DFT results

* CuAl2 (copper dialuminide) in I4/mcm, tetragonal, point defect S_i, lowest-energy site, S coordinated by 4 Al: DFT-r2SCAN energy quantum of the softest of the three localised sulfur vibrations with the host held fixed 38 meV, S vibrational energy ħω (middle of three modes, frozen host lattice) 38 meV, vibrational quantum hν of S in a rigid host (stiffest of three modes) 39 meV
* RuSi (ruthenium monosilicide) in Pm-3m, cubic, interstitial S diffusion, at the top of the highest barrier on the 3D diffusion pathway, 3 Si and 2 Ru neighboring S: DFT-r2SCAN lower vibrational energy ħω of S perpendicular to the migration path (host atoms fixed) 60 meV, higher S vibrational frequency ħω normal to the jump path in a rigid host lattice 75 meV